Simulation summary

With PET-OMat-S (machine-learned potential), we obtain for ZrCuAl2 in No. 63 an arithmetic mean of the Voigt and Reuss shear moduli of 56.27 GPa, an E_Hill of 145.2 GPa, a ν_VRH of 0.290, a longitudinal wave speed cL in a polycrystal of 5.998 km s⁻¹, a polycrystalline transverse sound velocity of 3.261 km s⁻¹ and a θD^el of 426.5 K. With MACE-MPA-0 (machine-learned potential), we obtain for Cs3ClI2 in No. 164 an arithmetic mean of the Voigt and Reuss shear moduli of 3.78 GPa, an E_Hill of 9.81 GPa, a single-crystal elastic constant C11 of 14.15 GPa, a single-crystal elastic constant C12 of 5.89 GPa, a single-crystal elastic constant C13 of 6.02 GPa and a single-crystal elastic constant C33 of 10.13 GPa. Calculations on Hg4SeTe3 in P3m1 with Stillinger-Weber (force field) yield an arithmetic mean of the Voigt and Reuss shear moduli of 15.24 GPa, an E_Hill of 41.03 GPa, a single-crystal elastic constant C11 of 66.01 GPa, a single-crystal elastic constant C12 of 35.38 GPa, a single-crystal elastic constant C13 of 31.89 GPa and a single-crystal elastic constant C33 of 68.97 GPa. With PET-OMAD-S (machine-learned potential), we obtain for MgCd2HgTe4 in I-42m an arithmetic mean of the Voigt and Reuss shear moduli of 10.95 GPa, an E_Hill of 29.97 GPa, a single-crystal elastic constant C11 of 46.17 GPa, a single-crystal elastic constant C12 of 34.05 GPa, a single-crystal elastic constant C13 of 33.91 GPa and a single-crystal elastic constant C33 of 46.45 GPa.